| Crystal | Symmetry | Method | Mean distance from Pb to its 11 nearest neighbours [Å] |
|---|---|---|---|
| PbNCSCl | P21/m | rev-vdW-DF2 | 3.138 |